crystal	space group	system	method	remark	specific surface energy [J m⁻²]	expt.
NiAl	P213	(001) surface, 6.9 Å film	GGA-PBE	-	1.78	-
In2NAs	R3m	(11-20)-oriented surface, 5.8 Å thick layer	PET-OMAD-S (machine-learned potential)	-	0.54	-
alpha-zirconium	P63/mmc	(11-20)-oriented surface, 8.0 Å thick layer	EAM (force field)	-	1.68	Zr (α (hcp), P63/mmc): mean surface energy = 1.9 J/m²
zincblende tantalum carbide	-	(110)-oriented surface, 6.8 Å thick layer	PET-OMAD-S (machine-learned potential)	-	2.51	TaC (phase not stated): mean surface energy = 1.29 J/m² (1373 K)
MgZnO2 (magnesium zinc oxide)	R3m	(11-20)-oriented surface, 4.8 Å thick layer	AM05	doubtful: it includes the strain energy of another functional's geometry	1.38	-
MgZn2SeTe2	Imm2	(100) surface, 6.4 Å film	PBE+D4	doubtful: it includes the strain energy of another functional's geometry	0.48	-
Ge2SbAuTe5	P3m1	(11-20)-oriented surface, 8.5 Å thick layer	DFT-LDA	doubtful: it includes the strain energy of another functional's geometry	0.50	-
H2Cd2O2BrCl	P3m1	(11-20)-oriented surface, 5.5 Å thick layer	SevenNet-0+D3(BJ) (machine-learned potential)	-	0.49	-
CoNiB2 (cobalt nickel boride)	Amm2	(010)-oriented surface, 8.6 Å thick layer	r²SCAN	doubtful: it includes the strain energy of another functional's geometry	2.95	-
TaNbC2 (tantalum niobium carbide)	R-3m	(11-20)-oriented surface, 4.7 Å thick layer	GGA-PBE	doubtful: it includes the strain energy of another functional's geometry	3.34	-
PdNiGe (palladium nickel germanide)	P4/nmm	(001)-oriented surface, 6.2 Å thick layer	GGA-PBEsol	-	1.27	-
TiRhCoAl intermetallic	P4mm	(110)-oriented surface, 6.4 Å thick layer	GGA-PBE	-	1.75	-